## Ti2Si2MoC5 (P3m1), P3m1 configuration, 12% heteroatomic pairs
BLYP results
remark: doubtful: it includes the strain energy of another functional's geometry
energy relative to the P3m1 ordering with 25% unlike pairs: 10.04 meV per atom